{"formula": "free-standing (1̄11) slab of monoclinic (P21/c) Hf₀.₅Zr₀.₅O₂ with 5 cation layers", "case": "interleaved Hf and Zr planes, both faces modified with 2 NH-for-O replacement(s) each per 44 Å² cell", "xc": "r2SCAN+rVV10", "remark": "not checked against measurements", "surface stress along the cell's 6.73 Å edge (positive if tensile) [N/m]": 2.98, "surface stress perpendicular to the cell's 6.73 Å edge (positive if tensile) [N/m]": 2.65, "magnitude of the shear surface stress along the cell's 6.73 Å edge [N/m]": 0.03}